Computed values

crystal, space group, case, method, remark, vacuum work function [eV]
InSc2N, -, "(10-10) slab, thickness: approx. 14 Å, indexing: ordered cell, substitution: Tl for outermost In", LDA, -, 3.28
Pt8Al, -, "(100) film, about 8 Å thick ({110} on the underlying cubic axes), with Ni for the outermost Pt", PBEsol, -, 4.54
tetragonal Ru4NbY3, P4/mmm, "(110) face, 11.6 Å thick", vdW-DF-cx, -, 3.27
tetragonal InSc2N3, P4/nmm, "(100) face, 4.8 Å thick", HSE06, "doubtful: the run may have ended in a false, metastable or unconverged electronic or spin state", 3.88
tetragonal RhZrMg, P4/nmm, "(100) face, 13.0 Å thick", r2SCAN-L, -, 3.87
Sn2HgBi2, P-1, "(001) surface, 17.2 Å film", OFR2, -, 4.03
tetragonal Sr4Sb2O, I4mm, "(100) face, 12.3 Å thick", PBEsol, -, 3.01
monoclinic ThBrCl, P2_1/m, "atomically thin sheet, 1L nanosheet", r2SCAN+SOC, -, 4.74
Sc2Pt2In, P4/mbm, "(101) surface, 12.1 Å film", r²SCAN, -, 3.50
tetragonal NiIrMo2Ge2, P-4m2, "(001) face, 6.3 Å thick", r2SCAN+rVV10, -, 4.25
cubic SnNiSc, F-43m, "(110) face, 8.6 Å thick", r²SCAN, -, 3.74
hexagonal Ni2BaSi, P6_3/mmc, "(10-10) face, 13.9 Å thick", r²SCAN, -, 2.88